First-principles data

[HSE] Hg7Se3Te4 (space group #8), Ga substitutional on Hg (site 6 of 7), substituted fraction x = 1/21: substitution energy = -0.25 eV